Within harmonic transition-state theory on RPBE//rev-vdW-DF2, the reaction MoO(PhEt)* → MoO* + PhEt* on Mo(321) (PhEt: ethylbenzene) (remark: an adsorbate's ring lies on the surface, and has nearly left its metal) is found to have a log10 of the forward rate constant in s⁻¹ (200 °C) of 6.6, a log10 of the forward rate constant in s⁻¹ (300 °C) of 7.7 and a log10 of the forward rate constant in s⁻¹ (400 °C) of 8.4.

the reaction HCOOH* → HCOO* + H* on Rh(211) precovered with 5.6 Cl per nm² (1.07 nm² cell) was studied in harmonic transition-state theory on optB88-vdW//rev-vdW-DF2 (remark: the same calculation in rev-vdW-DF2 missed its lab check on clean surfaces' barriers), where its log10 of the forward rate constant in s⁻¹ (200 °C) equals 8.0, its log10 of the forward rate constant in s⁻¹ (300 °C) equals 8.9, its log10 of the forward rate constant in s⁻¹ (400 °C) equals 9.5 and its log10 of the backward rate constant in s⁻¹ (300 °C, per site at unit coverages) equals 7.9.

Within harmonic transition-state theory on optB88-vdW//rev-vdW-DF2, the reaction Ru(CH3)Cp(CO)2* → Ru(CH2)Cp(CO)2* + H* on Ru(0001) precovered with 7.5 CO per nm² (1.59 nm² cell) (remark: the same calculation in rev-vdW-DF2 missed its lab check on clean surfaces' barriers; may be too fast, as any rise to the separated fragments isn't counted) is found to have a log10 of the forward rate constant in s⁻¹ (200 °C) of 8.4, a log10 of the forward rate constant in s⁻¹ (300 °C) of 9.1, a log10 of the forward rate constant in s⁻¹ (400 °C) of 9.6 and a log10 of the reaction probability per collision from the gas (300 °C, if the layer doesn't block it) of 0.0.

the step 1,3-cyclohexadiene* → cyclo[CH$_2$CHCHCHCHCH]* + H* on Ir(111) bearing a precoverage of 2.9 CH$_2$CHCH$_2$ per nm² (1.03 nm² cell, chd: 1,3-cyclohexadiene) was studied in harmonic transition-state theory on optB88-vdW//rev-vdW-DF2 (remark: the same calculation in rev-vdW-DF2 missed its lab check on clean surfaces' barriers; the layer rearranges into a higher form than its reference, and a lower one may exist; may be too fast, as any rise to the separated fragments isn't counted), where its log10 of the forward rate constant in s⁻¹ (200 °C) equals 6.1, its log10 of the forward rate constant in s⁻¹ (300 °C) equals 7.3 and its log10 of the forward rate constant in s⁻¹ (400 °C) equals 8.2.

Within harmonic transition-state theory on r2SCAN+rVV10//rev-vdW-DF2, the reaction Al(C2H5)2(Cp)* → Al(C2H5)(Cp)* + C2H5* on Al/Cu-terminated θ-CuAl2(101) (remark: the same calculation in rev-vdW-DF2 missed its lab check on barriers) is found to have a log10 of the forward rate constant in s⁻¹ (200 °C) of 7.5, a log10 of the forward rate constant in s⁻¹ (300 °C) of 8.2, a log10 of the forward rate constant in s⁻¹ (400 °C) of 8.7, a log10 of the backward rate constant in s⁻¹ (300 °C, per site at unit coverages) of 5.1 and a log10 of the reaction probability per collision from the gas (300 °C) of 0.0.